First-principles data

Compound  Symmetry  Functional  Relative energy ΔE of the lowest-energy competitor found (crystal = 0, energies and relaxed geometries from the same ML force field) [meV/atom]
H₃OCoCl₃  No. 161  the learned potential PET-OMATPES  -36
ThCo2Be2  I4/mmm  the learned potential PET-OMATPES  42
AuLuTe₂  No. 156  the learned potential PET-MAD  -82